DFT results

Within rev-vdW-DF2, the reaction Mo(NH2)(CO)* → Mo(NH)(CO)* + H* on Mo/N-terminated β-Mo2N(001) is found to have a N–H distance in the transition state, breaking bond of 1.34 Å, a rigid-slab imaginary frequency at the first-order saddle point, given as a positive number of 1199 cm^-1, a q$_{Bader}$(ads) at the TS of -1.10 e and a ΔZPE‡ (forward) of -0.21 eV.